First-principles data

Task: estimate the DFT (LDA) result for Zr3S2Te2Se2 (P1) (P1 order with 40% unlike pairs) (remark: doubtful: it includes the strain energy of another functional's geometry).
Answer: configurational energy relative to the ordered P1 structure containing 67% unlike pairs -1.129 meV atom⁻¹